First-principles data

| Compound | Space group | System | Method | Remark | Result | experiment |
|---|---|---|---|---|---|---|
| Cd3HgS2Se2 | Pmm2, No. 25 | - | PBE+D3(BJ) | doubtful: it includes the strain energy of another functional's geometry | heat of formation -0.49 eV/atom | - |
| wurtzite AlN | - | -4.5% uniaxial strain along [11-20], other dimensions held | revPBE+D3 | - | hole conductivity effective mass (directional harmonic mean) 0.832 m_0 | - |
| TiPtSi | F-43m, No. 216 | - | PBEsol | - | calculated energy gap 0.88 eV | - |
| TaGe | P63/mmc | - | PET-MAD-S 1.6 (machine-learned potential) | - | volume per atom 21.6 Å³/atom | - |
| AlGa3As4 | Cm | - | GFN1-xTB (tight binding) | - | volume per atom 23.4 Å³/atom | - |
| wurtzite MgTe | - | -3% biaxial strain in the (10-10) plane | PBE | - | lowest zone-center optical phonon frequency (negative if imaginary) 35.41 cm⁻¹; relative permittivity εr (electronic contribution, averaged over directions) 5.526; direction-averaged n(0) 2.351 | - |
| Li2CuSb | F-43m, No. 216 | - | PET-MAD-S 1.6 (machine-learned potential) | - | volume per atom 15.6 Å³/atom | - |
| Cs2AgGaCl6 | P4/mmm, No. 123 | - | PET-OMat-S (machine-learned potential) | - | bulk modulus B0 19 GPa | - |
| TaTiW2 | F-43m, No. 216 | - | PBEsol | - | density 15.42 g/cm³; ⟨dNN⟩ 2.753 Å; lattice constant a 6.357 Å; avg. NN distance at the Ti site (8 neighbors) 2.753 Å | - |
| hcp Ag | - | - | optB88-vdW | - | bulk modulus B0 94 GPa | Ag (fcc, Fm-3m): bulk modulus 102 GPa (298 K, from elastic constants) |
| Sb4Se3S3 | Pmn21 | -0.8% biaxial strain in the (010) plane | LDA | - | volume per atom 24.5 Å³/atom | - |
| Ag3Cu3Sn2 | Pm | - | PET-OMAD-S (machine-learned potential) | - | heat of formation 0.02 eV/atom | - |
| Li4AgF5 | R-3m, No. 166 | +3% biaxial strain in the (0001) plane | PBE | - | (0001) out-of-plane strain -1.471 % | - |
| Ag2CuIn | P3m1, No. 156 | - | r2SCAN | - | volume per atom 17.5 Å³/atom | - |
| Pb2SSe | - | sheet | PET-OMAD-S (machine-learned potential) | - | lowest zone-center optical phonon frequency (negative if imaginary) 18.83 cm⁻¹ | - |
| ZrSnSe4 | P-3m1, No. 164 | +1% biaxial strain in the (0001) plane | PBE0 | - | calculated energy gap 1.62 eV | - |